Computed values

With PBEsol ΔSCF on r2SCAN+rVV10 geometries, we obtain for a surface Hf atom (bonded to 5 O and F, and to F of the adsorbate; 3.2 Å below the adsorbate-free surface's top heavy atom) beside reacted HF (split into F (on Hf) and H (on O)) on amorphous HfO<sub>2</sub> surface at a coverage of 6.7 F atoms per nm² (coverage 0.84 per nm²) (remark: its lab check passed, but had no case like this; one small patch, and a learned potential made the glass; the surface is metastable, as it has a lower form; its calibration, in a metal, may not carry over; other products may be lower; less sure for a transition metal in a compound) a Hf 4f7/2 binding energy (referenced to the vacuum level of the adsorbate-free surface, calibrated to one measured line) of 22.02 eV.